r²SCAN+rVV10 predicts that a freestanding (110)-oriented film of rocksalt AlN (Fm-3m, 10 cation layers thick) (2×2 supercell, 2 H2O adsorbed on each surface per 46 Å² cell) (remark: not checked against measurements) has a formation energy from bulk wurtzite (P63mc) and free H2O molecules at 0 K of 358.6 meV per cation and an energy of the parent crystal relative to bulk wurtzite (P63mc) of 289.1 meV per cation.